Task: estimate the r²SCAN result for PS4Sm (#142) (at T = 300 K).
Answer: lattice contribution to the thermal conductivity 2.0 W m⁻¹ K⁻¹, isotope-pure lattice thermal conductivity (LTC) 2.0 W m⁻¹ K⁻¹, lattice thermal conductivity at a crystallite size of 100 nm 1.2 W m⁻¹ K⁻¹, lattice thermal diffusivity 1.3 mm²/s, volumetric heat capacity at constant volume 1.50 MJ/(m³ K) and heat-capacity-weighted anharmonic linewidth-to-frequency ratio in percent 2.7

Task: estimate the r2SCAN+U result for GdFeO3 (gadolinium iron oxide) (#62) (at T = 300 K).
Answer: κph ∥ a 5.3 W m⁻¹ K⁻¹, κph ∥ b 5.8 W m⁻¹ K⁻¹ and c-axis phonon thermal conductivity kph 6.1 W m⁻¹ K⁻¹

Q: What does r2SCAN+U give for BaCoO8P2 (#148) (at T = 600 K)?
A: The κph ∥ a is 3.7 W m⁻¹ K⁻¹, the κph ∥ b is 3.7 W m⁻¹ K⁻¹ and the c-axis phonon thermal conductivity kph is 1.7 W m⁻¹ K⁻¹.

Task: estimate the r2SCAN+rVV10 result for 1T-Se2Sn (#164) (at T = 600 K).
Answer: κph ∥ a 4.7 W m⁻¹ K⁻¹, κph ∥ b 4.7 W m⁻¹ K⁻¹ and c-axis phonon thermal conductivity kph 0.76 W m⁻¹ K⁻¹

Q: What does r²SCAN give for La2Mo3O12 (C2/c) (at 300 K)?
A: The lattice contribution to the thermal conductivity is 1.4 W m⁻¹ K⁻¹, the isotope-pure lattice thermal conductivity (LTC) is 1.4 W m⁻¹ K⁻¹, the lattice thermal conductivity at a crystallite size of 100 nm is 1.2 W m⁻¹ K⁻¹, the lattice thermal diffusivity is 0.68 mm²/s, the volumetric heat capacity at constant volume is 2.06 MJ/(m³ K) and the heat-capacity-weighted anharmonic linewidth-to-frequency ratio in percent is 3.3.

Q: What does r²SCAN give for β-AgF4K2 (at T = 300 K)?
A: The κph ∥ a is 1.4 W m⁻¹ K⁻¹, the κph ∥ b is 1.2 W m⁻¹ K⁻¹ and the c-axis phonon thermal conductivity kph is 1.2 W m⁻¹ K⁻¹.

Q: What does r2SCAN+U give for CrVO4-type TiPO4 (Cmcm) (at 300 K)?
A: The lattice contribution to the thermal conductivity is 18 W m⁻¹ K⁻¹, the isotope-pure lattice thermal conductivity (LTC) is 18 W m⁻¹ K⁻¹, the lattice thermal conductivity at a crystallite size of 100 nm is 11 W m⁻¹ K⁻¹, the lattice thermal diffusivity is 7.6 mm²/s, the volumetric heat capacity at constant volume is 2.36 MJ/(m³ K) and the heat-capacity-weighted anharmonic linewidth-to-frequency ratio in percent is 1.0.

Task: estimate the r²SCAN result for AmAsO4 (#88) (at T = 300 K).
Answer: κph ∥ a 7.4 W m⁻¹ K⁻¹, κph ∥ b 7.4 W m⁻¹ K⁻¹ and c-axis phonon thermal conductivity kph 6.0 W m⁻¹ K⁻¹

Q: What does r²SCAN give for MgPtO3 (magnesium platinum oxide) (#161) (at T = 300 K)?
A: The lattice contribution to the thermal conductivity is 40 W m⁻¹ K⁻¹, the isotope-pure lattice thermal conductivity (LTC) is 41 W m⁻¹ K⁻¹, the lattice thermal conductivity at a crystallite size of 100 nm is 17 W m⁻¹ K⁻¹, the lattice thermal diffusivity is 14 mm²/s, the volumetric heat capacity at constant volume is 2.85 MJ/(m³ K) and the heat-capacity-weighted anharmonic linewidth-to-frequency ratio in percent is 0.58.

Task: estimate the r²SCAN result for Zn2PtO4 (P4322) (at 300 K).
Answer: κph ∥ a 19 W m⁻¹ K⁻¹, κph ∥ b 19 W m⁻¹ K⁻¹ and c-axis phonon thermal conductivity kph 22 W m⁻¹ K⁻¹

Q: What does r²SCAN give for AgScW2O8 (silver scandium tungsten oxide) (#15) (at T = 600 K)?
A: The lattice contribution to the thermal conductivity is 2.1 W m⁻¹ K⁻¹, the isotope-pure lattice thermal conductivity (LTC) is 2.1 W m⁻¹ K⁻¹, the lattice thermal conductivity at a crystallite size of 100 nm is 1.9 W m⁻¹ K⁻¹, the lattice thermal diffusivity is 0.68 mm²/s, the volumetric heat capacity at constant volume is 3.09 MJ/(m³ K) and the heat-capacity-weighted anharmonic linewidth-to-frequency ratio in percent is 4.9.

Task: estimate the r2SCAN+rVV10 result for BaCa2PSb (#99) (at T = 300 K).
Answer: κph ∥ a 3.0 W m⁻¹ K⁻¹, κph ∥ b 3.0 W m⁻¹ K⁻¹ and c-axis phonon thermal conductivity kph 1.7 W m⁻¹ K⁻¹